First-principles data

Task: estimate the ωB97X-D3(BJ) result for gaseous Si(SiMe3)Cl3⁺ (doublet, cation of: trichloro(trimethylsilyl)silane).
Answer: Hirshfeld charge at the Si center 0.37 e, Hirshfeld charge on the trimethylsilyl ligand 0.55 e, Hirshfeld atomic charge of each Cl 0.03 e, Hirshfeld spin population on the central Si atom 0.31, Hirshfeld spin population on the trimethylsilyl ligand 0.41 and Hirshfeld spin population on each Cl atom 0.09

Task: estimate the LAK on r²SCAN geometries result for InAs:S (F-43m, N_S = 2.8×10²⁰ cm⁻³, 1.56% of As sites) (periodic impurity array (q = 0), undoped r2SCAN+rVV10 latt. params., w/o SOC) (remark: the same calculation in HSE06 missed its lab check).
Answer: theoretical change in the gap between the host-like VBM and CBM on doping -0.032 eV

Task: estimate the DFT-HSE06 result for N on O's site in amorphous InGaZnO4 of low density (5.24 g/cm³) (at an O site originally bonded to Ga at 1.82 Å, Zn at 1.90 Å, In at 2.11 Å, Fermi level at the conduction band minimum, against ½N2 and ½O2) (remark: a learned potential made the glass; not checked against measurements, and a related check on crystals missed; one site in one model; includes a lasting rearrangement of the glass).
Answer: defect formation energy, q = -1 3.76 eV

Q: What does ωB97M-V/SMD//B3LYP-D4 give for the reaction intermediate for cleavage of the Si–N bond in Si(CH3)(OH)2-NHSiH3 (SiCN cluster model) by H3PO4 in aqueous solution (3 further explicit waters, etchant at 1 mol/L, associative path; at this point: adduct)?
A: The Wiberg bond order (WBO) of the silicon–nitrogen bond to the leaving group is 0.35, the IAO net charge q(Si) of the central atom is 1.75 e and the q_IAO(leaving N) is -0.94 e.

Task: estimate the transition-state theory on r²SCAN+rVV10 result for the reaction N-H* + Hf(NEtMe)4 → N-Hf(NEtMe)3* + HNEtMe (Hf(NEtMe)4 = tetrakis(ethylmethylamido)hafnium) at a full inhibitor layer of acetic acid (bound by AcOH + NH2* → C2H3O2* + NH3; 4.3 per nm²), less one molecule per cell, on non-crystalline Si3N4 with 4.3 surface NH2 and 4.3 surface NH per square nanometer (1.16 nm² supercell, gas pressure 10 Pa) (remark: not checked against measurements; crowded by its periodic images; its edge-sharing tetrahedra may be unusually reactive; one patch of a glass that a learned potential made; the slab has a lower form; with estimated vibrations).
Answer: log10 of the net rate per site in s⁻¹ at 150 °C, ignoring competing reactions -6.4, log10 of the net rate per site in s⁻¹ at 250 °C, ignoring competing reactions -6.2 and log10 of the net rate per site in s⁻¹ at 350 °C, ignoring competing reactions -6.1

Task: estimate the ωB97X-D3(BJ) result for gaseous Ga(NEtMe)2⁻ (singlet, anion of: bis(ethylmethylamido)gallium).
Answer: minimum center–ligand bond length r(Ga–N) 1.966 Å, longest Ga–N distance from the central atom to a ligand 1.976 Å and nitrogen–gallium–nitrogen angle 98 deg

Task: estimate the rev-vdW-DF2 result for PF on Pt(111) (remark: this method missed its lab check).
Answer: ΔE_form with HF, PH3 and H2 gases as the energy reference -2.75 eV

Q: What does PBE0-D3(BJ)//ωB97X-D3(BJ) give for gaseous ZrCl2(OMe) (name: dichloro(methoxo)zirconium) (remark: not checked against measurements)?
A: The ionisation energy (vertical) is 7.37 eV, the adiabatic ionisation potential (AIP) is 7.11 eV, the vertical first electron affinity is 0.73 eV, the adiabatic EA is 0.80 eV and the anion VDE is 0.85 eV.

Task: estimate the LC-ωPBE-D3(BJ)/SMD//B3LYP-D4 result for Si-Si bond oxidation by H2O2 in water (silicon cluster model Si(OH)F2-SiH3) (reactants plus 3 explicit H2O, etchant conc. 1 M, multistep oxidative route) (remark: this method missed its lab check).
Answer: ΔG‡(25 °C, largest rise from reactants or any earlier minimum) 93.5 kJ/mol and log10 of the Eyring rate constant per bond (s⁻¹) at 25 °C and 1 M etchant -3.6

Q: What does r²SCAN ΔSCF on r²SCAN+rVV10 geometries give for a C atom (bonded to 3 H and C; one of 2 alike) of intact adsorbed iPrOH on bare monoclinic ZrO2(-111) (coverage 0.75 per nm²) (remark: not checked against measurements)?
A: The core-level C 1s binding-energy shift (relative to C bonded to 3 H and C in gaseous iPrOH) is -0.29 eV, the initial-state part of the C 1s shift (relative to C bonded to 3 H and C in gaseous iPrOH) is 0.77 eV and the final-state (screening) part of the C 1s shift (relative to C bonded to 3 H and C in gaseous iPrOH) is -1.06 eV.

Q: What does r²SCAN+rVV10 give for the reconstructed clean β-Ga2O3(010) surface after adsorption of 2.9 H/nm² (surface area of 1.37 nm² per cell) (remark: a rebuilt layer, which a real surface needn't reach; from a provisional projection)?
A: The average H–Ga ICOHP of added H bonded to 1 Ga is -6.34 eV and the mean H-Ga bond order (ICOBI) for added H bonded to 1 Ga is 0.88.

Task: estimate the DFT-r2SCAN result for a Ga atom (bonded to 4 O; 3.58 Å from the defect) at an O vacancy holding one H (charge +1; as H on metal; the missing O was bonded to 3 In; nearest metals In at 1.8 Å, In at 2.2 Å, In at 2.3 Å, In at 3.2 Å and In at 3.6 Å) in amorphous In-Ga-Zn oxide (In:Ga:Zn = 10:1:1) (remark: not checked against measurements; a learned potential made the glass; without the cell's charged background, about 0.2 eV higher per unit of positive charge; with the core hole its sign may differ).
Answer: initial-state Ga 1s core-level binding energy shift relative to the Ga average in the defect-free film -0.10 eV and initial-state chemical shift of the Ga 1s XPS binding energy from the same atom's defect-free value 0.09 eV